Computed values

Compound & Symmetry & System & Theory & Result \\
\hline
BiTeI & Pnma & temperature: 600, bands: hse06, doping: 20 & Boltzmann transport at a constant relaxation time (r2SCAN's bands fitted to HSE06's, with spin-orbit coupling) & CRTA Seebeck coefficient α at an n-type carrier density of 10²⁰ cm⁻³ and 600 K -197 μV K⁻¹; conductivity effective mass at an electron concentration of 10²⁰ cm⁻³ and 600 K 0.79 m_0; n-type N$_v$*K* at 600 K and a carrier density of 10²⁰ cm⁻³ 1.4; peak thermoelectric power factor (PF) for electrons at 600 K with a constant relaxation time of 10 fs 14.1 μW/(cm K²); doping-optimised n-type power factor along the most favourable axis at 600 K for a 10 fs scattering time 31.9 μW/(cm K²); n-type power factor anisotropy at 600 K (best-axis peak over worst-axis value at the same doping) 8.5 \\
stannite Cu2CdSiTe4 & I-42m & temperature: 600, doping: 20 & a constant relaxation time in r2SCAN & CRTA Seebeck coefficient α at an n-type carrier density of 10²⁰ cm⁻³ and 600 K -120 μV K⁻¹; thermopower at 600 K for hole doping of 10²⁰ cm⁻³ within the constant scattering time approximation 244 μV K⁻¹ \\
SrAlSnH & P3m1 & temperature: 600, doping: 20 & a constant relaxation time in r2SCAN with spin-orbit coupling & CRTA Seebeck coefficient α at an n-type carrier density of 10²⁰ cm⁻³ and 600 K -218 μV K⁻¹; thermopower at 600 K for hole doping of 10²⁰ cm⁻³ within the constant scattering time approximation 126 μV K⁻¹ \\
PbTe & R$\bar{3}$m & temperature: 600, bands: hse06, doping: 20 & Boltzmann transport at a constant relaxation time (r2SCAN's bands fitted to HSE06's, with spin-orbit coupling) & CRTA Seebeck coefficient α at an n-type carrier density of 10²⁰ cm⁻³ and 600 K -112 μV K⁻¹; conductivity effective mass at an electron concentration of 10²⁰ cm⁻³ and 600 K 0.19 m_0; n-type N$_v$*K* at 600 K and a carrier density of 10²⁰ cm⁻³ 3.5; peak thermoelectric power factor (PF) for electrons at 600 K with a constant relaxation time of 10 fs 18.2 μW/(cm K²); doping-optimised n-type power factor along the most favourable axis at 600 K for a 10 fs scattering time 21.3 μW/(cm K²); n-type power factor anisotropy at 600 K (best-axis peak over worst-axis value at the same doping) 1.3 \\
beta-As2Te3 & R-3m & temperature: 600, doping: 20 & a constant relaxation time in r2SCAN with spin-orbit coupling & CRTA Seebeck coefficient α at an n-type carrier density of 10²⁰ cm⁻³ and 600 K -176 μV K⁻¹; thermopower at 600 K for hole doping of 10²⁰ cm⁻³ within the constant scattering time approximation 175 μV K⁻¹ \\
LuCuTe2 & P3m1 & temperature: 600, doping: 20 & a constant relaxation time in r2SCAN with spin-orbit coupling & CRTA Seebeck coefficient α at an n-type carrier density of 10²⁰ cm⁻³ and 600 K -308 μV K⁻¹; thermopower at 600 K for hole doping of 10²⁰ cm⁻³ within the constant scattering time approximation 137 μV K⁻¹ \\
Y$_2$SiCl$_2$ & R$\bar{3}$m & temperature: 600, bands: hse06, doping: 20 & Boltzmann transport at a constant relaxation time (r2SCAN's bands fitted to HSE06's, with spin-orbit coupling) & CRTA Seebeck coefficient α at an n-type carrier density of 10²⁰ cm⁻³ and 600 K -241 μV K⁻¹; conductivity effective mass at an electron concentration of 10²⁰ cm⁻³ and 600 K 0.36 m_0; n-type N$_v$*K* at 600 K and a carrier density of 10²⁰ cm⁻³ 8.3; peak thermoelectric power factor (PF) for electrons at 600 K with a constant relaxation time of 10 fs 52.5 μW/(cm K²); doping-optimised n-type power factor along the most favourable axis at 600 K for a 10 fs scattering time 78.7 μW/(cm K²); n-type power factor anisotropy at 600 K (best-axis peak over worst-axis value at the same doping) 310.2 \\
YTeCl & Pmmn & temperature: 600, bands: hse06, doping: 20 & Boltzmann transport at a constant relaxation time (r2SCAN's bands fitted to HSE06's, with spin-orbit coupling) & CRTA Seebeck coefficient α at an n-type carrier density of 10²⁰ cm⁻³ and 600 K -275 μV K⁻¹; conductivity effective mass at an electron concentration of 10²⁰ cm⁻³ and 600 K 1.08 m_0; n-type N$_v$*K* at 600 K and a carrier density of 10²⁰ cm⁻³ 2.4; peak thermoelectric power factor (PF) for electrons at 600 K with a constant relaxation time of 10 fs 30.0 μW/(cm K²); doping-optimised n-type power factor along the most favourable axis at 600 K for a 10 fs scattering time 65.2 μW/(cm K²); n-type power factor anisotropy at 600 K (best-axis peak over worst-axis value at the same doping) 72.3 \\
chalcopyrite CuBSe$_2$ & I$\bar{4}$2d & temperature: 600, doping: 20 & a constant relaxation time in r2SCAN with spin-orbit coupling & CRTA Seebeck coefficient α at an n-type carrier density of 10²⁰ cm⁻³ and 600 K -185 μV K⁻¹; thermopower at 600 K for hole doping of 10²⁰ cm⁻³ within the constant scattering time approximation 224 μV K⁻¹ \\
Hg$_2$O & P2$_1$/m & temperature: 600, doping: 20 & a constant relaxation time in r2SCAN with spin-orbit coupling & CRTA Seebeck coefficient α at an n-type carrier density of 10²⁰ cm⁻³ and 600 K -216 μV K⁻¹; thermopower at 600 K for hole doping of 10²⁰ cm⁻³ within the constant scattering time approximation 219 μV K⁻¹ \\
Cu$_2$ZnGeTe$_4$ & Pmm2 & temperature: 600, doping: 20 & a constant relaxation time in r2SCAN with spin-orbit coupling & CRTA Seebeck coefficient α at an n-type carrier density of 10²⁰ cm⁻³ and 600 K -28 μV K⁻¹; thermopower at 600 K for hole doping of 10²⁰ cm⁻³ within the constant scattering time approximation -13 μV K⁻¹ \\
K$_3$Cu$_3$As$_2$ & R$\bar{3}$m & temperature: 600, bands: hse06, doping: 20 & Boltzmann transport at a constant relaxation time (r2SCAN's bands fitted to HSE06's, with spin-orbit coupling) & CRTA Seebeck coefficient α at an n-type carrier density of 10²⁰ cm⁻³ and 600 K -229 μV K⁻¹; conductivity effective mass at an electron concentration of 10²⁰ cm⁻³ and 600 K 0.44 m_0; n-type N$_v$*K* at 600 K and a carrier density of 10²⁰ cm⁻³ 5.2; peak thermoelectric power factor (PF) for electrons at 600 K with a constant relaxation time of 10 fs 41.6 μW/(cm K²); doping-optimised n-type power factor along the most favourable axis at 600 K for a 10 fs scattering time 51.9 μW/(cm K²); n-type power factor anisotropy at 600 K (best-axis peak over worst-axis value at the same doping) 2.5 \\